First-principles data

crystal  space group  system  theory  remark  result
Hf2TiSe6  R-3  -3% biaxial strain parallel to (0001)  HSE06+D3(BJ)  -  V/N 21.5 Å^3/atom
TiTaP  Pmmn  using the TiVP cell parameters  HSE06  -  electronic density of states near the Fermi level (within about 0.2 eV) 0.358 states/eV per atom
Li3ClI2  Imm2  -  PBEsol  -  ⟨ε∞⟩ 3.138; orientationally averaged refractive index in the long-wavelength limit 1.771
BaLaS2F  P4/nmm  -1% biaxial strain parallel to (100)  revPBE0  without LO-TO splitting  highest optical phonon frequency at Γ 378 1/cm
SrRuP  P4/nmm  -2.4% biaxial strain parallel to (001)  HSE06  without LO-TO splitting  highest optical phonon frequency at Γ 395 1/cm
Mo3CuAl2  Amm2  -  HSE06  -  electronic density of states near the Fermi level (within about 0.2 eV) 0.570 states/eV per atom
Ba2AuP  R3m  -  TASK  -  calculated E_gap 1.66 eV
monoclinic Cu2GeS3  Cc  -0.75% biaxial strain parallel to (001)  PET-OMat-S (machine-learned potential)  without LO-TO splitting  highest optical phonon frequency at Γ 380 1/cm
Rb2CaCl2I2  I4/mmm  -1% biaxial strain in the (001) plane  PBEsol  -  static εr 7.9
Ba2Cd2O2SeTe  P3m1  -  SOGGA  -  calculated minimum direct band gap 0.784 eV
Hf4InGa  C2/m  -  MACE-MPA-0 (machine-learned potential)  -  V/N 20.8 Å^3/atom
InGaAl2N4  Amm2  -  PET-OMAD-S (machine-learned potential)  -  isotropic shear modulus μ (Hill approximation) 84.24 GPa; aggregate Young's modulus Y (VRH) 217.3 GPa; Hill-averaged Poisson ratio 0.290; Vickers hardness predicted by an empirical model 12.72 GPa; vL (polycrystal) 7.438 km/s; transverse acoustic velocity vT in polycrystalline form 4.048 km/s
Hf3Rh2Pt  P4/mmm  -  PBEsol  -  E_form -0.85 eV/atom
Sc2LaNi  P4mm  -  HSE06  doubtful: it includes the strain energy of another functional's geometry  E_form -0.10 eV/atom
half-Heusler HfPtGe  -  -  PET-OMat-S (machine-learned potential)  -  E_form -0.97 eV/atom
MoNi3  Pm-3n  -  HSE06  -  lowest zone-center optical phonon frequency (negative if imaginary) 128.0 1/cm
Zr2Ta3Ir  R-3m  -  rSCAN  doubtful: it includes the strain energy of another functional's geometry  E_form -0.44 eV/atom
Nb4GaSi  I422  -  MS2  doubtful: it includes the strain energy of another functional's geometry  E_form -0.44 eV/atom
Cd5SSe4  R3m  -  LDA  without LO-TO splitting  highest optical phonon frequency at Γ 283 1/cm
LiRuAs  P-62m  -  HSE06  -  electronic density of states near the Fermi level (within about 0.2 eV) 0.231 states/eV per atom
PtCu2Al  F-43m  -  LDA (VWN)  -  electronic density of states near the Fermi level (within about 0.2 eV) 0.320 states/eV per atom; average band velocity magnitude at EF 10.06 10⁵ m/s
ScNbO4  I4_1/a  -  r²SCAN  -  E_form -3.38 eV/atom
SrAl2Se4  P4/nbm  -  PBEsol  -  calculated E_gap 2.67 eV
CaAg2Te2  P-3m1  -  r²SCANh  -  calculated E_gap 1.99 eV